1. polar Pca2₁ phase of ZrO2 with 6.25 cat.% Ga and compensating vacancies on 1.56% of O sites, (001) film, +2% biaxial strain, one Zr30Ga2O63 SQS: r2SCAN+rVV10 mean bond length of Ga 1.945 Å